DFT results

With r2SCAN+rVV10, we obtain for Si(nPr)Cl3 adsorbed on α-cristobalite SiO2(101) with 4.9 single silanols per nm² (molecularly adsorbed at 0.61 per nm²) (remark: this method missed its lab check) an adsorption energy, defined as E(adsorbate/surface) − E(surface) − E(free adsorbate) of -0.62 eV.
With ωB97M-V//r2SCAN+rVV10, we obtain for O3 on hydroxylated monoclinic HfO2(-111) with 2.3 terminal and 2.3 bridging OH per nm² (molecularly adsorbed at 0.76 per nm²) (remark: not checked against measurements) an adsorption energy, defined as E(adsorbate/surface) − E(surface) − E(free adsorbate) of -0.45 eV.
With rev-vdW-DF2, we obtain for CH3CCH on Rh(211) (remark: this method missed its lab check) an energy of adsorption (negative = exothermic) of -3.10 eV and a formation energy (reference species: CH4(g), H2(g)) of 1.74 eV.
Calculations on Hf(OMe)4 adsorbed on Si(100)-(2×1), with one Cl on each dimer atom (molecularly adsorbed at 0.85 per nm²) with ωB97M-V//r2SCAN+rVV10 (remark: not checked against measurements; counts from the monomer, though the vapour can be largely dimers; at best metastable, as a reacted form is lower in r2SCAN+rVV10) yield an adsorption energy, defined as E(adsorbate/surface) − E(surface) − E(free adsorbate) of -0.50 eV.
Calculations on H2O on Ru(0001) with every fcc hollow filled by H (molecularly adsorbed at 0.99 per nm²) with rev-vdW-DF2 (remark: not checked against measurements) yield an adsorption energy, defined as E(adsorbate/surface) − E(surface) − E(free adsorbate) of -0.13 eV.
Calculations on MoO2Br on Mo(111) with optB88-vdW//rev-vdW-DF2 (remark: the same calculation in rev-vdW-DF2 missed its lab check) yield an energy of adsorption (negative = exothermic) of -6.91 eV and a reaction energy to form it from solid molybdenum and gaseous HBr, H2O and H2 of -5.51 eV.
With ωB97M-V//r2SCAN+rVV10, we obtain for Hf(MeCp)2Me(OMe) adsorbed on β-Si3N4(0001) with 6.0 NH2 and 6.0 NH per nm² (molecularly adsorbed at 0.67 per nm²) (remark: not checked against measurements) an adsorption energy, defined as E(adsorbate/surface) − E(surface) − E(free adsorbate) of -0.90 eV.
With r2SCAN+rVV10, we obtain for HfCp2Cl2 adsorbed on hydroxylated α-Al2O3(0001), with 15.3 bridging OH per nm² (molecularly adsorbed at 0.73 per nm²) (remark: not checked against measurements) an adsorption energy, defined as E(adsorbate/surface) − E(surface) − E(free adsorbate) of -0.99 eV.